DFT results

At the B2GP-PLYP-D3(BJ)//ωB97X-D3(BJ) level, gaseous Si(nPr) (name: propylsilicon) shows an EA (adiabatic) of 0.81 eV.

At the r²SCAN-D4//ωB97X-D3(BJ) level, gaseous SO2H2 (name: dihydridodioxosulfur) (remark: this method's mean absolute error is over its lab check's limit; the ion is at best metastable; a dipole-bound anion wouldn't show in this basis) shows an EA (adiabatic) of 0.09 eV.

According to PBE0-D3(BJ)//ωB97X-D3(BJ), gaseous Zr(OMe)4 (name: tetramethoxozirconium) (remark: not checked against measurements; the ion is at best metastable) has an EA (adiabatic) of -0.50 eV and an anion vertical electron detachment energy (VEDE) of 1.03 eV.

According to B2GP-PLYP-D3(BJ)//ωB97X-D3(BJ), gaseous Cr(CO)5 (name: pentacarbonylchromium) (remark: not checked against measurements; spin-contaminated) has an EA (adiabatic) of 1.79 eV and an anion vertical electron detachment energy (VEDE) of 2.04 eV.